Computed values

According to LDA, ScCu4Sb2 (P42/mnm, no. 136) has a computed band-gap energy of 0.00 eV.

According to PBEsol, SrPdBr6 (R-3) has a lowest zone-center optical phonon frequency (negative if imaginary) of 47.76 1/cm.

According to r²SCAN+rVV10, HfTi2CrC4 (C2/m) (remark: doubtful: it includes the strain energy of another functional's geometry) has an E_form of -0.73 eV atom⁻¹.

At the HSE06 level, CaFe2C2 (I4/mmm, no. 139) (remark: doubtful: it includes the strain energy of another functional's geometry) shows an E_form of 0.50 eV atom⁻¹.